First-principles data

With DFT-HSE06, we obtain for wurtzite germanium carbide a theoretical minimum direct energy gap of 3.987 eV.